Simulation summary

According to PBEsol on r2SCAN+rVV10 geometries, rutile TiO2 ((100) film at 0% biaxial strain, space group P42/mnm, the ideal rutile cell's axes) (remark: not checked against measurements) has an average titanium Born charge along a of 6.28 e, a site-averaged b-axis Born effective charge of titanium of 6.29 e, a mean titanium Born dynamical charge along c of 7.65 e, an average oxygen Born charge along a of -3.14 e, a site-averaged b-axis Born effective charge of oxygen of -3.14 e and a mean oxygen Born dynamical charge along c of -3.83 e.